Calculated properties

| crystal | space group | case | theory | remark | result | measured |
|---|---|---|---|---|---|---|
| CaMn₂NAs | Cmcm | - | r2SCAN | - | computed largest eigenvalue gap in the neighborhood of the Fermi level 0.625 eV; computed electronic gap between occupied and empty levels 0.625 eV | - |
| Ca₂LaZn₂Ga₂ | R3̄m | (112̄0) surface, t_film = 6.6 Å | PBEsol | - | E_vac − E_F 3.56 eV | - |
| MnFe₃N₄ | I4̄2m | Co at the Mn position, substitution level 1/4 | PBEsol+DMFT | - | max. long-lived d moment (PM state) 0.975 Bohr magnetons; largest unscreened (instantaneous) d-shell local moment 2.151 Bohr magnetons | - |
| ZrSn₃S₅Se₃ | P3m1 | - | r²SCAN+rVV10 | - | computed largest eigenvalue gap in the neighborhood of the Fermi level 1.031 eV; computed electronic gap between occupied and empty levels 1.031 eV | - |
| U₂Ir₂Ga | P4/mbm | - | PBEsol | - | density of states N(E) averaged over approximately E_F ± 0.4 eV 2.246 states/eV per atom; spin polarization ratio near the Fermi energy 16.86 %; largest on-site spin moment 0.312 Bohr magnetons | - |
| beta-Ti₃Au | Pm3̄n | Pb at the Au position, substitution level 1/8 | HSE06 | - | density of states N(E) averaged over approximately E_F ± 0.4 eV 0.566 states/eV per atom | - |
| LaCu₂SnSb | P4/nmm | - | BEEF-vdW | doubtful: it includes the strain energy of another functional's geometry | formation energy from the elements -0.51 eV atom⁻¹ | - |
| Cs₂NaFeCl₆ double perovskite | Fm3̄m | (110) surface, t_film = 14.5 Å | HISS | - | largest on-site spin moment 4.258 Bohr magnetons | - |
| Pd₄Au₄Bi | I4/mmm | (100) surface, t_film = 8.7 Å | r2SCAN | - | density of states N(E) averaged over approximately E_F ± 0.2 eV 0.467 states/eV per atom | - |
| B4P3As | P3m1 | - | HSE06 | - | computed largest eigenvalue gap in the neighborhood of the Fermi level 1.628 eV; computed electronic gap between occupied and empty levels 1.628 eV | - |
| Rb₂PdF₆ | Fm3̄m | (111) surface, t_film = 14.8 Å | r2SCAN | - | ionization potential (IP) 7.40 eV | - |
| LaCuCoP₂ | I4̄m2 | (100) surface, t_film = 7.9 Å | MACE-MPA-0 (machine-learned potential) | - | surface energy per unit area 1.06 J/m2 | - |
| Ti4AuSbN2 | P-6m2 | - | PBEsol | - | density of states N(E) averaged over approximately E_F ± 0.4 eV 0.707 states/eV per atom | - |
| Sr₄RhPt | C2/c | (001) surface, t_film = 11.1 Å | PBEsol | - | surface energy per unit area 0.67 J/m2 | - |
| HfTa2Ge2 | P4/mbm | - | optB88-vdW | doubtful: it includes the strain energy of another functional's geometry | formation energy from the elements -0.31 eV atom⁻¹ | - |
| YSc₃In₂N₆ | P3̄m1 | Ge at the In position, substitution level 1/8 | PBEsol | - | energy of substitution 0.85 eV | - |
| MoOBr₄ | I4 | neutral Br self-interstitial, 30-atom simulation cell | r²SCAN+rVV10 | - | computed largest eigenvalue gap in the neighborhood of the Fermi level 0.446 eV; computed electronic gap between occupied and empty levels 0.000 eV | - |
| SrIr₂Si₂ | I4/mmm | (100) surface, t_film = 16.4 Å | LDA | doubtful: it includes the strain energy of another functional's geometry | surface energy per unit area 1.93 J/m2 | - |
| Zn2SeTe | P3m1 | neutral Te interstitial, 36-atom cell | PBEsol | - | computed largest eigenvalue gap in the neighborhood of the Fermi level 0.637 eV; computed electronic gap between occupied and empty levels 0.637 eV | undoped ZnSe0.5Te0.5 (alloy, F-43m): band gap 2.12 eV |
| SnSe3 | P21/m | (100) surface, 5.6 Å film | rev-vdW-DF2 | doubtful: it includes the strain energy of another functional's geometry | surface energy per unit area 0.24 J/m2 | - |
| zinc-blende InN | - | P at the In position, substitution level 1/16 | mBEEF | doubtful | energy of substitution 0.17 eV | - |
| Hf₃TaN₄ | Pmm2 | - | MS-B86bl | - | density of states N(E) averaged over approximately E_F ± 0.4 eV 0.308 states/eV per atom | - |
| Ti₄N₄SO | Cm | - | LDA | - | computed bandgap 1.72 eV | - |
| HfTiInAl | P4mm | Zr at the Hf position, substitution level 1/8 | PBEsol | - | density of states N(E) averaged over approximately E_F ± 0.4 eV 0.756 states/eV per atom | - |